DFT results

| crystal | space group | system | method | remark | result | measured |
|---|---|---|---|---|---|---|
| Ag3In3Bi2 | Pm | at 3 GPa | r²SCAN | - | a 5.678 Å; b 4.576 Å; c 7.283 Å; density 9.627 g cm⁻³; average nearest-neighbor distance 2.873 Å; d_min(Ag–first shell) 2.801 Å | - |
| WReS2Se2 | P-6m2 | - | PBE+D3(BJ) | - | electronic DOS in a window of about ±0.2 eV centered on the Fermi energy 0.436 states/eV per atom; spin polarization P close to the Fermi level 9.72 %; maximum site-projected spin moment 0.346 Bohr magnetons | - |
| PbH2 | Pnma | - | MACE-MPA-0 (machine-learned potential) | - | cell volume per atom 17.2 A^3/atom | - |
| wurtzite InSb | - | +3.6% uniaxial strain along [11-20] | PET-OMat-S (machine-learned potential) | - | strain energy 6.864 meV per atom; uniaxial stress σ (positive in tension) 1.672 GPa | - |
| ZrSiO4 | F-43m | - | GW (G₀W₀@PBE) | - | computed band gap 6.90 eV | ZrSiO4 (amorphous): band gap 6.0 eV |
| SrTi2HfO6 | P4/mmm | - | r²SCAN | - | cell volume per atom 11.5 A^3/atom | - |
| rock-salt BaTe | Fm-3m | -4.5% uniaxial strain along [111], other dimensions held | PBEsol | - | static dielectric constant ε_0 12.3 | - |
| Mg3Zn2S3Se2 | R3m | - | SevenNet-l3i5 (machine-learned potential) | - | lowest Γ-point phonon frequency excluding acoustic modes (imaginary reported as negative) 30.94 1/cm | - |
| Ge3SiO8 | P2/m | - | PBE | - | cell volume per atom 9.3 A^3/atom | - |
| WMoN2 | Imm2 | +1% uniaxial strain along [100] | r²SCAN | - | maximum first-shell bond length around molybdenum 2.217 Å; average lateral strain -0.226 % | - |
| LiBiCl4 | - | 2D sheet, +0.75% biaxial strain in its plane | HSE06@PBE | - | computed band gap 3.79 eV | - |
| Li2InSb | P4/mmm | - | PBEsol | - | E_f -0.36 eV/atom | - |
| HfSSe | P2/m | -0.5% uniaxial strain along [001] | PET-OMat-S+D3(BJ) (machine-learned potential) | - | strain energy 0.226 meV per atom; uniaxial stress σ (positive in tension) -0.616 GPa | - |
| Zr7V | P-6m2 | - | PET-OMat-S (machine-learned potential) | - | K_0 93 GPa | - |
| cubic SrTiO3 | - | +2% biaxial strain in the (001) plane, other dimensions held | GW (G₀W₀@PBE) | - | computed band gap 3.02 eV | unstrained SrTiO3 (Pm-3m): band gap 3.2 eV (bulk) |
| La2LuAlO6 | P4/mmm | - | r²SCAN | - | effective mass of electrons 0.64 m0 | - |
| SiGe5N8 | R-3m | - | PBEsol | - | harmonic mean of the directional hole effective masses 0.756 m0 | - |
| Hf2SnSiO8 | I-4m2 | +1.5% biaxial strain in the (100) plane | PBE0@PBE | - | computed direct gap E_g,dir 5.886 eV | - |
| Ti2CN | R-3m | - | revPBE | - | electronic DOS in a window of about ±0.2 eV centered on the Fermi energy 0.340 states/eV per atom; avg. Fermi velocity v_F 5.847 10⁵ m/s | - |
| δ-MoN | P63mc | -1% uniaxial strain along [0001] | PBE | doubtful | strain energy 2.046 meV per atom | - |
| CsNa2 | P63/mmc | - | MACE-MPA-0 (machine-learned potential) | - | E_f 0.00 eV/atom | - |
| KCrO2 | C2/m | +1% biaxial strain in the (100) plane | PBEsol | - | maximum first-shell bond length around oxygen 2.029 Å; strain along the (100) plane normal -0.867 % | - |
| Hg5Se2Te3 | Cm | - | Stillinger-Weber (force field) | - | cell volume per atom 31.4 A^3/atom | - |
| MgCu2-type SrAl2 | - | - | PW91 | - | electronic DOS in a window of about ±0.2 eV centered on the Fermi energy 0.515 states/eV per atom | - |